Computed values

TASK run on C interstitial near SiO2 on polar-face 4H-SiC, 1.0 Å into the amorphous SiO2 from interface 1, the Si face, (0001), of 4H-SiC against SiO2, bonded to 1 H + 1 O + 1 Si at charge +2, bonded to 1 O + 3 Si at charge -2 (remark: one site in one model; one charge is only metastable; includes a wider rearrangement of the stack; the defect moves or rebonds away from this site; the same calculation in HSE06 missed its lab check) finished: trap energy E_T − E_V for the 0/-1 transition, with E_V of 4H-SiC = 4.18 eV